Computed values

According to N12-SX, the (100) InGa<sub>2</sub>Al<sub>3</sub>P<sub>6</sub> surface (C2) (film thickness 17.6 Å) has an electron affinity of 4.0 eV.

At the HISS+SOC level, the (11-20) MgCdSeTe surface (R3m) (film thickness 8.8 Å) shows an electron affinity of 3.4 eV.

At the DFT (PBEsol) level, a (010) film of Cs4RuO4 (about 13 Å thick (on the ordered crystal's own axes)) shows an electron affinity of 2.7 eV.

At the DFT (PBEsol) level, the (11-20) surface of Cd3Zn2S2Se3 (R3m) (4.1 Å film) shows an electron affinity of 3.7 eV.

According to r2SCAN+SOC, the (100) ordered Ge<sub>0.5</sub>Si<sub>0.5</sub>C surface (Ama2) (film thickness 5.3 Å) has an electron affinity of 4.7 eV.

At the r2SCAN+D4 level, the (110) surface of KNaZnO2 (C2/c) (9.7 Å film) shows an electron affinity of 1.1 eV.

At the r2SCAN+SOC level, the (001) PdAgF<sub>4</sub> surface (P2<sub>1</sub>/c) (film thickness 11.2 Å) shows an electron affinity of 6.7 eV.

According to hybrid DFT (HSE06), neutral Mo<sub>Se</sub> (next to 2 Mo and 1 W) in a sheet of WMo<sub>2</sub>Se<sub>6</sub> (supercell size: 27 atoms) (remark: doubtful) has an electron affinity of 3.5 eV.

At the HSE12+SOC level, the (110) InGaAsSb surface (P222<sub>1</sub>) (film thickness 13.0 Å) shows an electron affinity of 3.8 eV.

At the hybrid DFT (HSE06) level, the (001) B-Ta<sub>2</sub>O<sub>5</sub> surface (C2/c) (film thickness 13.4 Å) shows an electron affinity of 5.5 eV. Experiment gives Ta2O5 (phase not stated) an electron affinity of 3.3 eV.

According to PBEsol+D3(BJ)+SOC, Br<sub>I</sub> in a sheet of ThNI (dopant: Br, 12.5%) has an electron affinity of 3.3 eV.

At the r2SCAN+D3(BJ) level, a 2D slab of ordered GaTe<sub>0.5</sub>Se<sub>0.5</sub> shows an electron affinity of 3.8 eV.